Crystal & Case & Method & Shortest C–F separation, defect charge +2 [angstrom] & C dopant offset from the lattice site at q = +2 [angstrom] & Shortest C–F separation, defect charge +1 [angstrom] & C dopant offset from the lattice site at q = +1 [angstrom] & Shortest C–F separation, defect charge 0 [angstrom] & C dopant offset from the lattice site at q = 0 [angstrom] \\
\hline
sellaite (MgF$_{2}$) & carbon incorporated on the magnesium sublattice (C$_{\mathrm{Mg}}$) & DD-RSH-CAM & 1.27 & 0.54 & 1.30 & 0.57 & 1.44 & 0.62 \\